crystal, symmetry, lab value, theory, remark, result
Pb4SnS3Se2, I4mm, -, PET-OMAD-S (machine-learned potential), -, VRH shear modulus G 23.08 GPa; Young's modulus (Voigt–Reuss–Hill average) 60.24 GPa; stiffness matrix element C11 83.79 GPa; stiffness matrix element C12 60.67 GPa; stiffness matrix element C13 11.24 GPa; stiffness matrix element C33 130.3 GPa
Cl4 Cu1 Sr1, #140, -, SevenNet-l3i5 (machine-learned potential), not the ground state, VRH shear modulus G 11.09 GPa; Young's modulus (Voigt–Reuss–Hill average) 29.99 GPa; stiffness matrix element C11 48.44 GPa; stiffness matrix element C12 24.65 GPa; stiffness matrix element C13 24.46 GPa; stiffness matrix element C33 63.07 GPa
Cd2Al2O5, R3m, -, GGA-PBEsol, -, VRH shear modulus G 34.51 GPa; Young's modulus (Voigt–Reuss–Hill average) 96.31 GPa; stiffness matrix element C11 189.1 GPa; stiffness matrix element C12 133.6 GPa; stiffness matrix element C13 108.3 GPa
Mo1 Ru3 Ta1 Ti1, #156, -, PET-MAD-S 1.6 (machine-learned potential), doubtful: the cell is unstable against strain in DFT, VRH shear modulus G 32.43 GPa; Young's modulus (Voigt–Reuss–Hill average) 92.06 GPa; stiffness matrix element C11 276.4 GPa; stiffness matrix element C12 152.4 GPa; stiffness matrix element C13 143.0 GPa; stiffness matrix element C33 285.7 GPa
TaW5Mo2, I4/mmm, -, EAM (force field), -, VRH shear modulus G 134.9 GPa; Young's modulus (Voigt–Reuss–Hill average) 348.3 GPa; stiffness matrix element C11 456.0 GPa; stiffness matrix element C12 190.1 GPa; stiffness matrix element C13 190.8 GPa; stiffness matrix element C33 450.7 GPa
Nb3 W5, #5, -, SevenNet-l3i5 (machine-learned potential), -, VRH shear modulus G 61.03 GPa; Young's modulus (Voigt–Reuss–Hill average) 169.5 GPa; Voigt-Reuss-Hill Poisson ratio ν_VRH 0.388; longitudinal sound speed in the polycrystalline material 4.749 km/s; polycrystalline shear wave velocity 2.029 km/s; Θ_D (elastic) 266.7 K
Al1 Ga1 In3 P5, #160, -, PET-OMAD-S (machine-learned potential), -, VRH shear modulus G 33.96 GPa; Young's modulus (Voigt–Reuss–Hill average) 87.74 GPa; stiffness matrix element C11 120.3 GPa; stiffness matrix element C12 46.62 GPa; stiffness matrix element C13 40.55 GPa; stiffness matrix element C33 136.4 GPa
Au1 Ge1 Mg1 Si1 Sr1, #20, -, PET-OMat-S (machine-learned potential), -, VRH shear modulus G 39.31 GPa; Young's modulus (Voigt–Reuss–Hill average) 97.59 GPa; largest normal-mode wavenumber at the simulation cell's Brillouin-zone center 333.1 cm-1; ΔE_mix vs. I-4m2 SrMgAuSi2 and I-4m2 SrMgAuGe2 -1.339 meV atom⁻¹; Voigt-Reuss-Hill Poisson ratio ν_VRH 0.241; longitudinal sound speed in the polycrystalline material 4.268 km/s
Al6 Hf1 Ru3 Ti2, #44, -, PET-MAD-S 1.6 (machine-learned potential), -, VRH shear modulus G 55.91 GPa; Young's modulus (Voigt–Reuss–Hill average) 150.5 GPa; largest normal-mode wavenumber at the simulation cell's Brillouin-zone center 393.6 cm-1; ΔE_mix vs. F-43m TiRuAl2 and F-43m HfRuAl2 -0.101 meV atom⁻¹; Voigt-Reuss-Hill Poisson ratio ν_VRH 0.346; longitudinal sound speed in the polycrystalline material 5.875 km/s
Pd1 Ru1 Si2 Y1, #119, -, PET-OMat-S (machine-learned potential), -, VRH shear modulus G 79.10 GPa; Young's modulus (Voigt–Reuss–Hill average) 200.4 GPa; stiffness matrix element C11 236.3 GPa; stiffness matrix element C12 110.8 GPa; stiffness matrix element C13 89.84 GPa; stiffness matrix element C33 236.1 GPa
Ga5 In1 Sb6, #25, -, GGA-PBEsol, -, VRH shear modulus G 27.23 GPa; Young's modulus (Voigt–Reuss–Hill average) 68.96 GPa; Voigt-Reuss-Hill Poisson ratio ν_VRH 0.266; Vickers hardness (empirical model) 4.112 GPa; longitudinal sound speed in the polycrystalline material 3.909 km/s; polycrystalline shear wave velocity 2.206 km/s
Mn3 Ni1, #221, -, MEAM (force field), -, VRH shear modulus G 47.58 GPa; Young's modulus (Voigt–Reuss–Hill average) 128.9 GPa; stiffness matrix element C11 188.9 GPa; stiffness matrix element C12 126.6 GPa; stiffness matrix element C44 63.19 GPa; Voigt-Reuss-Hill Poisson ratio ν_VRH 0.354
Ca2 O6 Pb1 W1, #12, -, MACE-MPA-0 (machine-learned potential), -, VRH shear modulus G 36.61 GPa; Young's modulus (Voigt–Reuss–Hill average) 98.18 GPa; largest normal-mode wavenumber at the simulation cell's Brillouin-zone center 753.0 cm-1; Voigt-Reuss-Hill Poisson ratio ν_VRH 0.341; longitudinal sound speed in the polycrystalline material 4.914 km/s; polycrystalline shear wave velocity 2.413 km/s
PbSe, P63/mmc, "PbSe (Fm-3m): Young's modulus 65.2 GPa (300 K, ultrasonic pulse-echo); PbSe (clausthalite, Fm-3m): shear modulus 25.9 GPa", PET-OMAD-S (machine-learned potential), -, VRH shear modulus G 20.66 GPa; Young's modulus (Voigt–Reuss–Hill average) 53.87 GPa; stiffness matrix element C11 58.27 GPa; stiffness matrix element C12 33.80 GPa; stiffness matrix element C13 37.71 GPa; stiffness matrix element C33 85.80 GPa
Ca3 K2 Rb2 Sb4 Sr1, #42, -, GGA-PBEsol, -, VRH shear modulus G 8.67 GPa; Young's modulus (Voigt–Reuss–Hill average) 22.44 GPa; largest normal-mode wavenumber at the simulation cell's Brillouin-zone center 213.2 cm-1; ΔE_mix vs. P4mm RbKCa2Sb2 and P4mm RbKSr2Sb2 3.933 meV atom⁻¹; Voigt-Reuss-Hill Poisson ratio ν_VRH 0.295; longitudinal sound speed in the polycrystalline material 3.021 km/s
Ga3 P3 S3 Tl2, #6, -, PET-OMAD-S+D3(BJ) (machine-learned potential), -, VRH shear modulus G 19.10 GPa; Young's modulus (Voigt–Reuss–Hill average) 50.41 GPa; Voigt-Reuss-Hill Poisson ratio ν_VRH 0.319; longitudinal sound speed in the polycrystalline material 3.633 km/s; polycrystalline shear wave velocity 1.872 km/s; Θ_D (elastic) 221.6 K
Ca2VI6, P-31m, -, rVV10, -, VRH shear modulus G 8.42 GPa; Young's modulus (Voigt–Reuss–Hill average) 21.76 GPa; stiffness matrix element C11 37.70 GPa; stiffness matrix element C12 11.14 GPa; stiffness matrix element C13 9.58 GPa; stiffness matrix element C33 24.74 GPa
Ca2 F2 Li2 Se1 Te1, #99, -, GGA-PBEsol, -, VRH shear modulus G 29.38 GPa; Young's modulus (Voigt–Reuss–Hill average) 73.75 GPa; stiffness matrix element C11 103.8 GPa; stiffness matrix element C12 20.23 GPa; stiffness matrix element C13 32.01 GPa
Au1 Se2 Y1, #12, -, PET-OMAD-S (machine-learned potential), -, VRH shear modulus G 7.72 GPa; Young's modulus (Voigt–Reuss–Hill average) 21.98 GPa; Voigt-Reuss-Hill Poisson ratio ν_VRH 0.423; longitudinal sound speed in the polycrystalline material 3.038 km/s; polycrystalline shear wave velocity 1.108 km/s; Θ_D (elastic) 121.5 K
F6 K2 Na1 Rh1, #225, -, GGA-PBEsol, -, VRH shear modulus G 24.27 GPa; Young's modulus (Voigt–Reuss–Hill average) 62.34 GPa; stiffness matrix element C11 105.0 GPa; stiffness matrix element C12 19.73 GPa; stiffness matrix element C44 16.34 GPa
Ag6 Ca3 In2 Sr1, #6, -, PET-OMat-S (machine-learned potential), -, VRH shear modulus G 13.89 GPa; Young's modulus (Voigt–Reuss–Hill average) 37.69 GPa; largest normal-mode wavenumber at the simulation cell's Brillouin-zone center 171.6 cm-1; ΔE_mix vs. Cm Sr2Ag3In and Cm Ca2Ag3In 2.933 meV atom⁻¹; Voigt-Reuss-Hill Poisson ratio ν_VRH 0.357; longitudinal sound speed in the polycrystalline material 3.248 km/s
LiNaSO4, I-4, -, GGA-PBEsol, -, VRH shear modulus G 13.21 GPa; Young's modulus (Voigt–Reuss–Hill average) 35.47 GPa; stiffness matrix element C11 57.91 GPa; stiffness matrix element C12 26.91 GPa; stiffness matrix element C13 30.64 GPa
Al4 Ga1 Pt1, #123, -, PET-OMat-S (machine-learned potential), -, VRH shear modulus G 43.26 GPa; Young's modulus (Voigt–Reuss–Hill average) 111.5 GPa; stiffness matrix element C11 146.7 GPa; stiffness matrix element C12 53.18 GPa; stiffness matrix element C13 65.25 GPa; stiffness matrix element C33 129.7 GPa
In3 Li1 P2 Se2, #115, -, MACE-MPA-0 (machine-learned potential), -, VRH shear modulus G 19.55 GPa; Young's modulus (Voigt–Reuss–Hill average) 50.67 GPa; stiffness matrix element C11 79.77 GPa; stiffness matrix element C12 16.76 GPa; stiffness matrix element C13 31.45 GPa; stiffness matrix element C33 54.48 GPa